Simulation summary

formula; case; method; remark; result
CuCl(110); ligand transfer Cl* + Hacac → acac* + HCl, which hands acac to a top Cu atom (originally bonded to 3 Cl), 1.60 nm² surface cell; rev-vdW-DF2//r2SCAN+rVV10; "not checked against measurements; the product has a lower form; the whole slab distorted, so it may not be the real surface"; "ΔE (separated reactants → separated products) 1.10 eV; product desorption energy 0.36 eV"
splitting of surface-bound MoNCl₄ into surface-bound MoNCl₃ and one chlorine adatom on the (001) face of beta-Mo₂N terminated by molybdenum and nitrogen; -; rev-vdW-DF2; this method puts whole depositions too far uphill; energy change of the surface reaction, each species adsorbed on its own -1.13 eV
amorphous Si₃₆N₂₂C₂₈H₅₄ (SiCN:H, [H] = 39 at.%); reaction Si-C + H2O → Si-OH + H-C of one molecule with one Si-C bond, Si–C scission at a site chosen as representative, 1.85 Å bond, target Si bound to 1 H, 1 N and 2 C, leaving-group C to 1 H and 3 Si at 106°, 110° and 116° to the cleaved bond; r2SCAN on r2SCAN+rVV10 geometries; "the same calculation in r2SCAN+rVV10 missed its lab check on reaction energies; the glass is a bond-switching model"; energy change on reaction, starting from the free gas and the gas-free glass (negative when favoured) 0.62 eV
reaction Ni(NO)* → Ni* + NO* on Ni-terminated δ-Ni2Si(100) (axes b < a < c); -; RPBE//rev-vdW-DF2; this method puts whole depositions too far uphill; energy change of the surface reaction, each species adsorbed on its own 0.08 eV
splitting of chemisorbed SiI₂CH₂CHCH₂ into adsorbed SiICH₂CHCH₂ and an iodine adatom on Si-terminated CoSi₂(111); -; RPBE//rev-vdW-DF2; not checked against measurements; energy change of the surface reaction, each species adsorbed on its own -0.29 eV
splitting of chemisorbed CH₃OH into adsorbed CH₃O and a hydrogen adatom on Si-terminated NiSi₂(111); -; optB88-vdW//rev-vdW-DF2; not checked against measurements; energy change of the surface reaction, each species adsorbed on its own -1.22 eV
OH-terminated a-WO₃ (4.1 OH/nm²) as a model for tungsten native oxide; "reaction [C5H13O2Si]* + Ru(tmm)(CO)3 → [C5H13O2Si]Ru(tmm)(CO)2* + CO (Ru(tmm)(CO)3 = tricarbonyl(trimethylenemethane)ruthenium) at a full inhibitor layer of trimethoxy(propyl)silane (bound by Si(nPr)(OMe)3 + H* → SiC5H13O2* + CH4O; 2.0 per nm²), 1.46 nm² supercell"; r2SCAN+rVV10; "not checked against measurements; one patch of a glass that a learned potential made"; "ΔE_r for forming the adsorbed products from the non-interacting reactants 0.81 eV; reaction energy between isolated reactants and isolated products 1.11 eV"
methylated amorphous SiO2 (a model of SiOCH), with 2.8 Si-CH3 and 1.4 OH per nm²; reaction O-H* + EtI → O-C2H5* + HI (EtI = iodoethane), 1.45 nm² cell; optB88-vdW//r2SCAN+rVV10; "not checked against measurements; one patch of a glass that a learned potential made; the slab may have a lower form"; "ΔE_r for forming the adsorbed products from the non-interacting reactants -0.19 eV; reaction energy between isolated reactants and isolated products 0.14 eV; desorption energy of the gaseous by-product 0.34 eV"